r2SCAN molecular dynamics gives the recoil ejection of Cl from the surface of Cl-modified H-Si(111) (originally one H on each top Si, 5.2 Cl/nm² in place of H) (Cl recoil perpendicular to and away from the surface, outermost site, 1 Cl–Si surface bond, cell area 1.15 nm², 0 K) (remark: this method missed its lab check on differences between elements' cohesive energies) a threshold recoil energy of 4.83 eV and a ratio of the threshold recoil energy to the frozen-atom removal energy of 1.18.